{"formula": "BaCaAg2As2", "sg": "P-3m1", "xc": "r2SCAN", "remark": "doubtful: the gap is so narrow that the bands may be inverted", "hole mass (harmonic mean over directions) [m_e]": 0.057}
{"formula": "rhombohedral InGaSb2", "sg": "R3m, #160", "xc": "r2SCAN+D3(BJ)-ATM", "volume [Å³ per atom]": 31.6}